Simulation summary

formula; symmetry; case; method; remark; result; measured
PbBrI; R-3m, rhombohedral; -; HSE06+D3; without LO-TO splitting; highest phonon wavenumber at q = 0 (without LO–TO splitting) 132 cm⁻¹; -
Na2Bi2O2SSe; P4mm, tetragonal; uniaxial strain ε = -1.5% along [001]; r²SCAN; -; "lowest zone-center optical phonon frequency (negative if imaginary) -42.09 cm⁻¹; average ε_∞ 7.286; static refractive index n(0) averaged over directions 2.699"; -
NaCrTiS4; Cm, monoclinic; under an applied pressure of 2.5 GPa; r²SCAN; -; highest spin moment of any atom 2.784 μ_B; -
Ga2AlAsP4; Amm2, orthorhombic; -; DFT-LDA; -; near-Fermi-level density of states (DOS, window half-width ≈ 0.2 eV) 0.204 states/eV per atom; -
Ba3Ti2O7; I4/mmm; -; r2SCAN+D3(BJ)-ATM; -; cell volume per atom 14.1 A^3/atom; -
Ag2Se; Cmcm; -; GGA-PBEsol; -; elastic-constant Debye temperature T_D 136.0 K; Ag2Se (P212121): Debye temperature 141 K (298 K)
MgPb2Sn2Te5; Imm2, orthorhombic; -; GGA-PBEsol; -; E_f -0.42 eV atom⁻¹; -
CdMnP; P4/nmm, tetragonal; -; HSE; -; E_f -0.20 eV atom⁻¹; -
Fe2RuCo3Ga6; C2/m; -; r²SCAN; doubtful; theoretical E_g 0.00 eV; -
Rh3MgIn2; P-3m1; -; PET-OMAD-S (machine-learned potential); -; E_f -0.52 eV atom⁻¹; -
HgZn7Se8; P3m1, trigonal; -; r²SCAN; -; electron effective mass m* 0.11 mₑ; -
Mg3Hf5Zr; Cm, monoclinic; -; PET-OMAD-S (machine-learned potential); -; cell volume per atom 22.1 A^3/atom; -